Computed values

Ni as an interstitial at the interface of SiO2 on Si(001), model with a dimer, 1.69×10¹⁴ per cm²; HSE06 hybrid DFT (remark: another sort of site lies lower; energies inside the oxide are probably several eV too high; an idealized interface; this method failed its lab check); energy of an interstitial in Si away from the interface, relative to the main interface site: 0.21 eV; interfacial interstitial energy relative to the main interface site: 0.00 eV; ΔE(X_O, interface) vs. main interface site: -0.18 eV; energy of an interstitial in bulk SiO<sub>2</sub> relative to the main interface site: 2.74 eV
junction between Si<sub>0.9375</sub>Ge<sub>0.03125</sub>Sn<sub>0.03125</sub> and Si<sub>0.71875</sub>Ge<sub>0.15625</sub>Sn<sub>0.125</sub> grown on Si<sub>0.5</sub>Ge<sub>0.5</sub>(001); HSE06 + SOC; conduction band offset (Si<sub>0.71875</sub>Ge<sub>0.15625</sub>Sn<sub>0.125</sub> relative to Si<sub>0.9375</sub>Ge<sub>0.03125</sub>Sn<sub>0.03125</sub>): 0.233 eV; valence band offset (Si<sub>0.9375</sub>Ge<sub>0.03125</sub>Sn<sub>0.03125</sub> relative to Si<sub>0.71875</sub>Ge<sub>0.15625</sub>Sn<sub>0.125</sub>): -0.295 eV; theoretical band gap of Si<sub>0.9375</sub>Ge<sub>0.03125</sub>Sn<sub>0.03125</sub>: 0.833 eV; theoretical band gap of Si<sub>0.71875</sub>Ge<sub>0.15625</sub>Sn<sub>0.125</sub>: 0.770 eV
zirconia (001) [P4<sub>2</sub>/nmc] on barium oxide (100) [Fm-3m]; r2SCAN+rVV10; work of separation: 0.37 J/m2; minimum distance across the interface d<sub>min</sub>: 2.90 angstrom; interface dipole: 0.66 eV
gadolinium orthogallate (100) [Pnma] on copper aluminum disulfide (110) [I-42d]; r2SCAN+rVV10; work of separation: 1.51 J/m2; minimum distance across the interface d<sub>min</sub>: 1.79 angstrom; interface dipole: -1.53 eV
calcium fluoride (110) covered by titanium nitride (001); r2SCAN+rVV10 (remark: this method failed a lab check: a work of adhesion's change between two substrates); work of separation: 0.84 J/m2; min(W<sub>sep</sub>, 2γ_metal): 0.84 J/m2; contact angle: 122 degrees
junction between Al<sub>0.0625</sub>Ga<sub>0.9375</sub>As<sub>0.25</sub>P<sub>0.75</sub> and gallium phosphide grown on GaP(001); HSE06 + SOC; conduction band offset (GaP relative to Al<sub>0.0625</sub>Ga<sub>0.9375</sub>As<sub>0.25</sub>P<sub>0.75</sub>): 0.045 eV; valence band offset (Al<sub>0.0625</sub>Ga<sub>0.9375</sub>As<sub>0.25</sub>P<sub>0.75</sub> relative to GaP): 0.180 eV; theoretical band gap of Al<sub>0.0625</sub>Ga<sub>0.9375</sub>As<sub>0.25</sub>P<sub>0.75</sub>: 1.993 eV; theoretical band gap of GaP: 2.218 eV
ZrGe2 on InP(001); r2SCAN with HSE06 band edges (remark: this method failed a lab check: a barrier's change between two contacts on one III–V crystal; this method failed a lab check: a barrier's change between two nitrides or other such compounds on Si or Ge); electron injection barrier: 0.19 eV; hole injection barrier: 1.15 eV
indium triphosphide contact on gallium nitride (10-10); r2SCAN meta-GGA; interfacial energy per unit area (γ<sub>int</sub>): 1.41 J/m2